H-terminated InP(001)-(2×2), neutral Sb atom on P's site, 1 H/dimer, cell area 1.39 nm² by HSE06-D3(BJ)//r2SCAN+rVV10 (remark: r2SCAN+rVV10 missed its lab check) -> segregation energy from the ninth atomic layer to the top atomic layer (a covered site) (negative if favourable) 0.03 eV, segregation energy from the ninth atomic layer to the top atomic layer (a threefold site next to one anion) (negative if favourable) -0.65 eV, segregation energy from the ninth atomic layer to the third atomic layer (negative if favourable) -0.51 eV, segregation energy from the ninth atomic layer to the fifth atomic layer (negative if favourable) -0.04 eV, segregation energy from the ninth atomic layer to the seventh atomic layer (negative if favourable) -0.11 eV